Compound & Space group & Case & Theory & Result \\
\hline
OsPtO4 & Cmmm & (010) surface, 6.4 Å film & RPBE & E$_{vac}$ − E$_{F}$ 6.39 eV \\
MgPbO$_{3}$ & R3c & (11$\bar{2}$0) surface plane, d$_{slab}$ = 8.1 Å & DFT-HSE06 & computed electronic band gap 2.10 eV \\